Simulation summary

Q: What does r²SCAN give for a Ga substitutional on Pt (Ga_Pt) in a sheet of PtSe2 (1 of 12 replaced)?
A: The WF is 5.95 eV.

Q: What does GGA-PBEsol give for a F substitutional on O (F_O) (site 2 of 6) in LaTiNbO6 in C2 (1 of 24 replaced)?
A: The total spin moment per cell is 1 μB and the maximum local spin moment is 0.269 μB.

Task: estimate the LDA result for the Sc3Zn4Si2(10-10) surface in P-62m (22.2 Å thick film) (remark: doubtful: it includes the strain energy of another functional's geometry).
Answer: surface energy per unit area 2.01 J/m^2

Task: estimate the GGA-PBEsol result for the BaPd2Al(1 0 0) surface in Pmmn (6.5 Å thick film).
Answer: avg. NN distance rNN 2.680 Å, z_max − z_min of the slab's atomic positions 4.747 Å and smallest interatomic separation 2.473 Å

Task: estimate the GAM result for ordered HfTa1.5Nb1.5C4 in C2/m (remark: doubtful: it includes the strain energy of another functional's geometry).
Answer: enthalpy of formation -0.12 eV/atom

Q: What does PET-OMat-S (machine-learned potential) give for Mo2W2Pd7Pt in Pmm2?
A: The G_Hill is 94.84 GPa, the Young's modulus (Voigt–Reuss–Hill average) is 248.5 GPa, the highest Γ-point phonon frequency of the simulation cell is 211.9 cm-1, the alloy formation enthalpy from the Pmmn parent compounds MoWPt4 and MoWPd4 is -6.288 meV per atom, the Poisson's ratio (Voigt–Reuss–Hill average) is 0.310 and the polycrystalline longitudinal sound velocity is 5.019 km/s.

Q: What does AM05 give for Sr2PtNi3Ge4 in C222?
A: The electronic DOS in a window of about ±0.4 eV centered on the Fermi energy is 0.583 states/eV per atom.

Task: estimate the r2SCAN+D3(BJ)-ATM result for ScAgAl in P-62c.
Answer: volume per atom 18.4 Å³/atom

Q: What does GGA-PBEsol give for the CaMnIrGe2(1 0 0) surface in I-4m2 (4.0 Å thick film)?
A: The electronic DOS in a window of about ±0.2 eV centered on the Fermi energy is 0.651 states/eV per atom, the spin polarization near the Fermi level is -10.97 % and the maximum local spin moment is 3.515 μB.

Task: estimate the HSE06 result for a neutral La vacancy (site 1 of 4) in CaLa9Y2 in P4/mmm (24-atom cell, from the pure elements) (remark: doubtful: it includes the strain energy of another functional's geometry).
Answer: ΔEf 1.24 eV

Q: What does rVV10 give for BaSbO3 in C2/m (remark: doubtful: it includes the strain energy of another functional's geometry)?
A: The enthalpy of formation is -2.23 eV/atom.

Q: What does MACE-MPA-0 (machine-learned potential) give for Pt2Au2Mg3Ag in R-3m?
A: The elastic stiffness c44 is 36.19 GPa, the highest Γ-point phonon frequency of the simulation cell is 304.7 cm-1, the alloy formation enthalpy from the R-3m parent compounds PtAuAg2 and PtAuMg2 is -31.91 meV per atom, the Poisson's ratio (Voigt–Reuss–Hill average) is 0.384, the polycrystalline longitudinal sound velocity is 3.369 km/s and the aggregate shear-wave velocity VS is 1.464 km/s.

Q: What does r²SCAN give for a (100)-cut slab of CuAl8 (around 8 Å thick, {110} surface in the parent cubic setting, substitutional Co on the outermost Al sites) (remark: doubtful)?
A: The WF is 4.59 eV.

Q: What does HSE06 give for a Ge substitutional on Al (Ge_Al) in Pb2AlTaO6 in R-3 (1 of 4 replaced) (remark: doubtful: it includes the strain energy of another functional's geometry)?
A: The energy of substitution is 6.18 eV.

Q: What does GAM give for Sc4Co in I4/m?
A: The enthalpy of formation is -0.01 eV/atom.

Task: estimate the LDA result for AuCu2GaTe4 in I-42m.
Answer: electronic DOS in a window of about ±0.4 eV centered on the Fermi energy 0.532 states/eV per atom